Compound  Space group  System  Theory  Remark  Result
GaSrSi(11-20) surface  P-6m2, #187  10.4 Å thick  r²SCAN+rVV10  -  work function φ 3.74 eV
DyS  Fm-3m  -  HSE06  not the ground state  electronic DOS in a window of about ±0.2 eV centered on the Fermi energy 1.745 states/eV per atom; spin polarization P close to the Fermi level -90.94 %; maximum local spin moment 4.260 Bohr magnetons
ordered Sc2S0.5Se2.5  C2/m, #12  neutral S on the Se site (site 1 of 3), 30-atom supercell, elemental reference states  r²SCAN+rVV10+SOC  doubtful: it includes the strain energy of another functional's geometry  energy of formation -0.42 eV
La8As3P3N  R-3m, #166  -  r2SCAN  -  cell length a 8.505 angstrom; cell parameter along the c axis 21.02 angstrom